Calculated properties

anti-CdCl2-type Cs2O (R-3m, #166) by HSE06+D3 -> formation energy -1.08 eV/atom [observed: formation enthalpy = -82.1 kcal/mol (298 K)]
C40Si39Ti (Cm, #8) by r²SCAN -> calculated band gap 2.37 eV